Simulation summary

PBE0-D3(BJ) run on gas-phase reaction GaH2(SMe) → GaH + MeSH (remark: not checked against measurements) finished: reaction enthalpy at 298 K = 159.6 kJ/mol, reaction entropy at 298 K and 1 bar = 135 J/(mol K)
DFT (PBEsol) run on CaHg3 in P6_3/mmc, #194, relaxed using the r2SCAN functional finished: mean Fermi velocity = 8.97 ×10⁵ m/s
optB88-vdW on rev-vdW-DF2 geometries run on bare (110)-oriented molybdenum surface, ordered monolayer of the phosphonic acid C8H19O3P (R-PO(OH)2 → RPO3* + H2, R = octyl) (remark: this kind of calculation missed its lab check) finished: packing density with the lowest energy per molecule (out of 3.58, 4.09 and 4.77) = 3.58 molecules/nm²
HISS run on β-Ga2O3 in C2/m, Te on O's site, on the O site with 3 Ga neighbours at a mean 1.91 Å, net spin 0 μB at charge +4 and 1 μB at charge +3 (remark: the same atoms are lower as another defect; a lower electronic state was found; one charge is never the lowest (negative U); an unsure charge correction; such values missed their lab check) finished: vertical photoionization energy (electron release from charge +3) = 4.96 eV
HSE06 hybrid DFT run on wurtzite ZnO in P63mc, vacancy of Zn, in its lowest form at each charge (remark: not checked against measurements) finished: transition level above valence band (0/-1) = 0.78 eV, pressure coefficient of the transition level's height above the valence band (0/-1) = -12 meV/GPa, pressure coefficient of the transition level's depth below the conduction band (0/-1) = 28 meV/GPa
PBEsol (partly with r2SCAN force constants) + T-matrix and Boltzmann transport run on 4H-SiC in P63mc, Ga on C's site, 4H polytype, hexagonal (h) C site, charge +1, 2 unpaired electrons, no free-carrier scattering, averaged over directions (remark: the same calculation in r2SCAN missed its lab check on dopants that give free carriers; the defect's scattering is probably a little low; leaves out scattering by the defect's spin or reorientation; from a small supercell, whose images affect the defect strongly; sensitive to a small gap between the defect's levels) finished: threshold defect concentration (lowering the lattice thermal conductivity at 300 K by 10%) = 9e+17 cm⁻³, threshold defect concentration (lowering the lattice thermal conductivity at 300 K by 50%) = 2.3e+19 cm⁻³
r2SCAN+rVV10 run on W (110), bare, CF3C2H4SH adsorbed, 1.13 nm² supercell finished: change in the cell's dipole moment on adsorption (positive if its positive end points outward) = 0.32 e Å, change in work function on adsorption = -0.51 eV, zero-point correction to the adsorption energy = 0.03 eV, harmonic entropy of adsorption (250 °C, 1 bar) = -202 J/(mol K)
r2SCAN with semicore states run on In-Ga-Zn oxide (amorphous, 1:3:2 metal atomic ratio), Zn atom (bonded to 4 O at 1.92 to 2.02 Å), quenched, defect-free, sample ID 1 (remark: such values missed their lab check; a learned potential made the glass) finished: quadrupole coupling C_Q of ⁶⁷Zn = 15.1 MHz
transition-state theory on HSE06-D3(BJ)//r2SCAN+rVV10 run on amorphous HfO2 with 6.7 OH per 100 Å² of surface, reaction O-H* + HfCp(NMe2)3 → O-Hf(C5H5)(NMe2)2* + HNMe2 (HfCp(NMe2)3 = (cyclopentadienyl)tris(dimethylamido)hafnium) at a full inhibitor layer of butylamine (bound by BuNH2 + OH* → C4H10N* + H2O; 4.2 per nm²), 1.19 nm² periodic slab, gas held at 10 Pa (remark: not checked against measurements; a higher saddle may lie on the way; a spectator ligand has slipped on or left its metal; a surface atom is drawn up, over an unknown barrier; from a constrained structure, not a true saddle; one patch of a glass that a learned potential made; the separated products may be too high; the true top may be higher; with estimated vibrations) finished: log10 of the net rate per site in s⁻¹, ignoring competing reactions (150 °C) = -36.4, log10 of the net rate per site in s⁻¹, ignoring competing reactions (250 °C) = -30.9, log10 of the net rate per site in s⁻¹, ignoring competing reactions (350 °C) = -27.1
harmonic transition-state theory on RPBE//rev-vdW-DF2 run on dissociation of adsorbed cyclo[CH2CH2CH2CH2CHCH] into cyclo[CH2CH2CH2CHCHCH]* and H* on Ir(111) finished: log10 of the backward rate constant in s⁻¹ (300 °C, per site at unit coverages) = 5.5, log10 of the reaction probability per collision from the gas (300 °C) = -9.2
HISS run on nitrogen substituting for oxygen in amorphous InGaZnO4, O site with d(O–Ga) = 1.82 Å and d(O–In) = 2.10, 2.11 Å in the defect-free cell, ε_F at CBM, μ = ½E(N2) and ½E(O2) (remark: a learned potential made the glass; not checked against measurements, and a related check on crystals missed; a single hole may be bound too weakly; one site in one model) finished: formation energy (charge 0) = 4.58 eV
HSE06-D3(BJ)//r2SCAN+rVV10 run on (2×1)-reconstructed Si(100) carrying one F on every dimer atom, etch step (*Si)2(*SiF)GeF + HF(g) → (*Si)2GeF2 + *SiHF (HF breaking the Ge-Si dimer bond; Ge in place of the reacting Si atom), 1.18 nm² surface cell (remark: not checked against measurements) finished: adsorption energy before reaction (negative if bound) = -0.35 eV, reaction energy (from the separated reactants to the product) = -0.54 eV